Computed values

1. CH$_{4}$ on a GaN(0001) slab with NH$_{2}$ on three out of four top Ga atoms and NH$_{3}$ on the others, not dissociated, surface concentration 0.95E14 cm-2: rev-vdW-DF2//r²SCAN+rVV10 (remark: not checked against measurements; the slab has an unscreened polarization field) adsorption energy (negative if bound) -0.12 eV
2. single Pb atom on bicrystalline freestanding monolayer h-BN, 21.8° tilt boundary, 5-7 ring structure with B-B bonds, in its adsorbed configuration, reached from the upper face: r²SCAN+rVV10 Bader charge of Pb 0.19 e, Hirshfeld moment of Pb 1.43 μB, net spin moment 2 μB, shortest Pb-N distance 2.84 Å, shortest Pb-B distance 2.98 Å
3. asymmetric 70.5° tilt grain boundary about [110], (0 0 1)/(-2 2 1) in bcc Mo: r2SCAN radius of the largest interstitial hole, to the nearest nucleus 2.11 Å
4. InGaZnO4 [P2/m], F on O's site next to N on O's site, Ga and Zn ordered in rows, charge +1, spin 1/2, on the O site with 2 Ga and 2 Zn at a mean 2.03 Å and the O site with 3 In and 1 Zn at a mean 2.12 Å, about Cs symmetry, nucleus: F with 1 Zn at 2.20 Å and 3 In at 2.29 to 2.30 Å, part of the defect, 2.86 Å from the atom with the most spin: HSE06 net spin on the atom (in its Voronoi cell) 0.007 electrons, net p spin on the atom (in its PAW sphere) 0.005 electrons
5. amorphous In-Ga-Zn-O (In:Ga:Zn = 1:1:2), O atom (bonded to 1 In and 3 Zn; 2.65 Å from the defect) at interstitial H (charge -1; as a hydroxyl; nearest metals Zn at 2.3 Å, Zn at 2.4 Å, In at 2.5 Å, Zn at 2.8 Å and Zn at 3.1 Å): LAK on r²SCAN geometries (remark: such values missed their lab check; a learned potential made the glass; metals trap two of the electrons, and in HSE06 such forms are almost never as stable as charge +1) quadrupole coupling C_Q of ¹⁷O -2.29 MHz
6. amorphous In-Ga-Zn oxide (In:Ga:Zn = 4:1:1), In atom (with a share of the trapped electrons; neighbours O at 2.14, 2.24, 2.27 and 2.31 Å; nearest metal Zn at 2.80 Å; 2.67 Å from the defect) at interstitial H (charge -1; as a hydroxyl; nearest metals In at 2.3 Å, Zn at 2.4 Å, In at 2.5 Å, Zn at 2.5 Å and In at 2.7 Å): HSE06 ΔSCF on r²SCAN geometries (remark: not checked against measurements; a learned potential made the glass; it may ionize in a larger cell; metals trap two of the electrons, and in HSE06 such forms are almost never as stable as charge +1; without the cell's charged background, about 0.2 eV higher per unit of positive charge) core-level In 3d binding-energy shift (relative to its element's mean in the defect-free film) -0.80 eV
7. amorphous Ga-Zn-O with Ga:Zn = 1:5, Zn atom (neighbours O at 1.82, 1.89 and 1.95 Å; nearest metal Ga at 2.66 Å; 2.43 Å from the defect) at an O vacancy (charge +2; the missing O was bonded to 4 Zn; nearest metals Zn at 2.4 Å, Zn at 2.5 Å, Zn at 2.5 Å, Zn at 2.7 Å and Zn at 3.6 Å): r2SCAN (remark: such values missed their lab check; a learned potential made the glass) quadrupole coupling C_Q of ⁶⁷Zn 52.5 MHz, field-gradient asymmetry η 0.62
8. Si–Si bond cleavage in Si(SiH$_{3}$)(OH)$_{2}$-SiH$_{3}$ (a cluster model of silicon) via acid hydrolysis with aqueous H$_{3}$O⁺, explicit solvation by 3 further H2O, 1 mol dm⁻³ etchant, associative mechanism as an alternative to the lowest route found: DLPNO-CCSD(T)/CBS//B3LYP-D4 plus ωB97M-V/SMD solvation (remark: this method missed its lab check; probably too high, as the hydronium must stay beside the bond) Gibbs energy barrier at 25 °C (largest rise from the reactants or any minimum reached first) 161.0 kJ/mol
9. amorphous HfO$_{2}$ with 6.7×10¹⁴ OH/cm², H2O adsorbed on a full inhibitor layer of acetylacetone (enol) (bound by Hacac + OH* → C5H7O2* + H2O; 3.3 per nm²), surface cell area 1.19 nm², p = 10 Pa: transition-state theory on ωB97M-V//r²SCAN+rVV10 (remark: r2SCAN+rVV10 missed its lab check on layers' densities and losses; one patch of a glass that a learned potential made) log10 of the equilibrium fractional coverage by the intact molecule, ignoring reactions (250 °C) -3.6
10. amorphous HfSiO4, one Ar atom, at one cell's lowest site, centred 2.76 Å from the nearest atom of the undisturbed glass, closest contact Ar to O 2.81 Å, at rest: r²SCAN+rVV10 (remark: a learned potential made the glass) harmonic wavenumber of the guest with the glass held still (highest mode) 150 cm-1, harmonic wavenumber of the guest with the glass held still (2nd highest mode) 130 cm-1, harmonic wavenumber of the guest with the glass held still (3rd highest mode) 70 cm-1
11. SiClF* → SiCl* + F* on Co/Si-terminated CoSi(100): harmonic transition-state theory on rev-vdW-DF2 (remark: this method missed its lab check on barriers) log10 of the forward rate constant in s⁻¹ (200 °C) 5.9, log10 of the forward rate constant in s⁻¹ (300 °C) 7.2, log10 of the forward rate constant in s⁻¹ (400 °C) 8.0, log10 of the backward rate constant in s⁻¹ (300 °C, per site at unit coverages) 8.8
12. aqueous cleavage of the Si-Si bond of Si(OH)-Si across the dimer of a nine-atom cage cut from Si(100) and capped with H (a cluster model of silicon) by water, direct mechanism in pure water, no adduct, 3 extra explicit H2O: ωB97M-V/SMD//B3LYP-D4 (remark: this method missed its lab check; the change with temperature is unreliable; a lower path may exist) Gibbs energy barrier at 80 °C (largest rise from the reactants or any minimum reached first) 87.4 kJ/mol, log10 of the Eyring rate per bond in s⁻¹ (80 °C, in pure water) -0.1, Gibbs energy barrier at 160 °C (largest rise from the reactants or any minimum reached first) 101.4 kJ/mol, log10 of the Eyring rate per bond in s⁻¹ (160 °C, in pure water) 0.7
13. iridium (Ir) [Fm$\bar{3}$m], tensile axis ∥ [100], all other σ$_{ij}$ = 0: r2SCAN transverse strain (along [010], at 1% tensile strain) -0.3 %, transverse strain (along [010], at 2.5% tensile strain) -0.7 %, transverse strain (along [010], at 5% tensile strain) -1.2 %, transverse strain (along [010], at 7.5% tensile strain) -1.8 %, transverse strain (along [010], at 10% tensile strain) -2.3 %
14. (001)-oriented polar orthorhombic Hf$_{0.5}$Zr$_{0.5}$O$_{2}$ (space group Pca2_1) between short-circuited (110)-oriented molybdenum electrodes, 8 cation planes thick, ordered alloy, bcc Mo strained to fit the film, abrupt single-domain model, polarization counted from cubic fluorite, with W in place of all the outermost cations and 1 O added for each outermost cation at its top interface, polarized toward the top interface: LDA on r²SCAN+rVV10 geometries (remark: not checked against measurements) out-of-plane electric field in the film (negative if it opposes the polarization) -1.4 MV/cm
15. SiI$_{2}$CH$_{3}$* dissociation to SiICH$_{3}$* + I* over the hexagonal MoSi$_{2}$(10$\bar{1}$1) surface with Si termination: optB88-vdW//rev-vdW-DF2 (remark: the same calculation in rev-vdW-DF2 missed its lab check; the surface itself rearranges) activation barrier from the adsorbed reactant 0.16 eV
16. the reaction SiFI* → SiI* + F* on Ni/Si-terminated NiSi(111): harmonic transition-state theory on rev-vdW-DF2 (remark: this method missed its lab check on barriers) log10 of the backward rate constant in s⁻¹ (300 °C, per site at unit coverages) -1.6